First-principles data

With r²SCAN, we obtain for Zn4SiN4 (Cmc21) a density of 4.83 g/cm³, an energy above competing phases of 106 meV/atom and a cohesive energy of 3.64 eV/atom.
With r²SCAN, we obtain for W3Ge2 (P4/mmm, #123) an energy of formation of 0.1 eV per atom.